DFT results

N12 gives I substituting for S in SnS2 [Fd-3m] (1 in 32) (remark: doubtful) a substitutional energy of 0.58 eV. optB88-vdW gives the (001) surface of MgFe4Sn6 [I-42m] (9.5 Å film) a D(E) averaged from about 0.2 eV below to about 0.2 eV above E<sub>F</sub> of 0.831 states/eV per atom and a maximum atom-resolved spin moment of 2.343 μ_B.